compound; space group; system; functional; remark; result
gaseous TaF2Cl3⁺; -; doublet, cation of: trichlorodifluorotantalum; ωB97X-D3(BJ); -; "lowest Hirshfeld spin population on one Cl atom 0.00; highest Hirshfeld spin population on one Cl atom 0.50"
pair of neutral Sc and Au atoms in vacuum; -; lowest of the calculated electronic states; scalar-relativistic r²SCAN; -; "highest occupied orbital energy (0.7 Å apart) -3.85 eV; highest occupied orbital energy (0.8 Å apart) -3.73 eV; highest occupied orbital energy (0.9 Å apart) -3.81 eV; highest occupied orbital energy (1 Å apart) -3.87 eV; highest occupied orbital energy (1.1 Å apart) -3.85 eV; highest occupied orbital energy (1.2 Å apart) -3.75 eV"
beta-silicon nitride; -; In(Si) defect, charge state -3, off-site In (interstitial–vacancy-like), free-carrier scattering neglected, defect concentration 1×10²⁰ cm⁻³, directionally averaged; PBEsol (partly with r²SCAN force constants) + T-matrix and Boltzmann transport; "the same calculation in r2SCAN missed its lab check on dopants that give free carriers; this method makes the pure crystal's conductivity far too high"; lattice thermal conductivity at 300 K (with only the defect's mass change) 74.5 W/(m K)
the gas-phase reaction Sr(mmp)2 → Sr(mmp) + mmp; -; mmp: 1-methoxy-2-methyl-2-propoxo; a collision-limit estimate on ωB97M(2)//PBE0-D3(BJ); not checked against measurements; "log10 of an upper bound on the high-pressure rate constant in s⁻¹ (200 °C) -27.2; log10 of an upper bound on the high-pressure rate constant in s⁻¹ (300 °C) -18.8; log10 of an upper bound on the high-pressure rate constant in s⁻¹ (400 °C) -12.9"
amorphous oxide with a metal composition of In:Ga:Zn = 2:1:2; -; "O atom (bonded to 2 Ga and 1 Zn; 3.00 Å from the defect) at an O vacancy holding one H (charge +1; as H on metal; the missing O was bonded to 1 In, 1 Ga and 2 Zn; nearest metals Zn at 2.0 Å, Zn at 2.0 Å, Ga at 2.2 Å, In at 2.9 Å and Zn at 3.1 Å)"; HSE06 on r²SCAN geometries; "such values missed their lab check; a learned potential made the glass; includes a lasting rearrangement of the glass"; quadrupole coupling C_Q of ¹⁷O 5.74 MHz
fcc Al(111) surface with one Si adatom per surface cell; -; in-plane cell area 111 Å²; r²SCAN + Boltzmann transport; this method missed its lab check; "diffuseness 1 - p of electron scattering (share of drift momentum lost, 0 if specular) 0.621; added resistivity times thickness per surface of a thick film 5.88 μΩ cm nm; diffuse-scattering cross-section per defect 16.0 Å²; rise in resistivity times thickness over the clean surface's, scaled to one defect per nm² 1.51 μΩ cm nm"
CH3CH2CH2CH* → CH3CH2CH2C* + H* on Ru/Si-terminated RuSi(110) with the CsCl structure; -; -; harmonic transition-state theory on optB88-vdW//rev-vdW-DF2; the same calculation in rev-vdW-DF2 missed its lab check on barriers; "log10 of the forward rate constant in s⁻¹ (200 °C) 11.7; log10 of the forward rate constant in s⁻¹ (300 °C) 12.0; log10 of the forward rate constant in s⁻¹ (400 °C) 12.2; log10 of the backward rate constant in s⁻¹ (300 °C, per site at unit coverages) 9.7"
elementary step Al(CH3CH(CH2)CH3)2* + TiBr4* → Al(CH3CH(CH2)CH3)2Br* + TiBr3* on γ-TiAl(110) with Al termination; -; -; rev-vdW-DF2; this method puts whole depositions too far uphill; reaction energy (each species adsorbed separately) 0.20 eV
β-gallium oxide; C2/m, No. 12; (F(O) + N(O)) complex, charge +1, spin 1/2, on the O site with 3 Ga at a mean 1.91 Å and the O site with 3 Ga at a mean 1.87 Å, about C1 symmetry, nucleus: F with 2 Ga at 1.92 to 2.17 Å, part of the defect, 2.89 Å from the atom with the most spin; DD-PBE0 on HSE06 geometries; -; "isotropic ¹⁹F hyperfine coupling a -3.36 MHz; axial ¹⁹F hyperfine coupling b (A∥ = a + 2b) 6.22 MHz; net spin on the atom (in its Voronoi cell) 0.002 electrons"
rhombohedral lanthanum aluminate; -; (N(O) + v(La)) complex, charge +2, C1 symmetry, local vibrational mode: the 3rd highest of 3 found about its light atoms; DFT-r2SCAN; "the structure may be metastable in r2SCAN; further local modes may be missing"; "share of the mode's kinetic energy (on an O 1.29 Å from the defect's N) 0.43; share of the mode's kinetic energy (on an O 1.28 Å from the defect's N) 0.43; share of the mode's kinetic energy (on the defect's N) 0.12"
B-O bond cleavage in B(OH)F-OSi(OH)3 (a borosilicate glass cluster model) by HF with H3O⁺ in aqueous solution; -; 3 additional explicit water molecules, 1 M preassociated etchant, associative pathway; ωB97M-V/SMD//B3LYP-D4; this method missed its lab check; "Gibbs energy of the reactant complex relative to the separated reactants (25 °C) 22.7 kJ/mol; Gibbs energy of the first transition state relative to the separated reactants (B-F forms and H transfer, 25 °C) 33.0 kJ/mol; Gibbs energy of the first intermediate relative to the separated reactants (adduct, 25 °C) 5.1 kJ/mol; Gibbs energy of the second transition state relative to the separated reactants (H transfer, 25 °C) 13.0 kJ/mol; Gibbs energy of the second intermediate relative to the separated reactants (adduct, 25 °C) 6.6 kJ/mol; Gibbs energy of the product complex relative to the separated reactants (25 °C) -4.8 kJ/mol"
aqueous cleavage of the Si-O bond of Si(OH)3-OH by H2O2 (keeping its O-O bond); -; 1 M etchant, 3 more waters treated explicitly, associative channel; DLPNO-CCSD(T)/CBS//B3LYP-D4 plus ωB97M-V/SMD solvation; this method missed its lab check; "Gibbs energy of the reactant complex relative to the separated reactants (25 °C) 20.7 kJ/mol; Gibbs energy of the first intermediate relative to the separated reactants (adduct, 25 °C) 84.4 kJ/mol; Gibbs energy of the second intermediate relative to the separated reactants (adduct, 25 °C) 67.5 kJ/mol; Gibbs energy of the third intermediate relative to the separated reactants (adduct, 25 °C) 65.8 kJ/mol; Gibbs energy of the third transition state relative to the separated reactants (Si-O breaks, 25 °C) 70.0 kJ/mol; Gibbs energy of the product complex relative to the separated reactants (25 °C) 31.6 kJ/mol"
hydrogen-terminated silicon (111) with one hydrogen atom on each outermost silicon atom; -; "Si atom (in C3H9Si; bonded to 3 C, and to Si of the surface) of the adsorbed product of the step Si-H* + SiMe3(NMe2) → Si-SiMe3* + HNMe2, surface coverage 0.87 nm⁻²"; HSE06 ΔSCF on r²SCAN+rVV10 geometries; "not checked against measurements; the product may have lower forms"; core-level Si 2p3/2 binding-energy shift (relative to Si bonded to N and 3 C in gaseous SiMe3(NMe2)) -1.30 eV
reaction Mo(NH2)Cp2* → MoCp2* + NH2* on Mo/N-terminated β-Mo2N(001); -; -; r²SCAN+rVV10//rev-vdW-DF2; the same calculation in rev-vdW-DF2 missed its lab check; activation barrier from the adsorbed reactant 0.49 eV
C; Fd-3m; Cl on C's site, charge -2, spin 1/2, about Cs symmetry, nucleus: C with 4 C at 1.53 to 1.54 Å, 3.73 Å from the atom with the most spin, mean of 2 alike; PBEsol on HSE06 geometries; -; "isotropic ¹³C hyperfine coupling a 19.8 MHz; axial ¹³C hyperfine coupling b (A∥ = a + 2b) 1.01 MHz; net spin on the atom (in its Voronoi cell) 0.011 electrons"
NiSi (nickel monosilicide); Pnma, No. 62; Na(Ni) defect, rich limits from the elemental reference phases or the onset of spontaneous vacancy formation, neglecting secondary compound phases; PBEsol on r²SCAN geometries; not checked against measurements; "solution energy (Ni-rich, Na from bulk Na) 4.42 eV; solution energy (Si-rich, Na from bulk Na) 3.24 eV"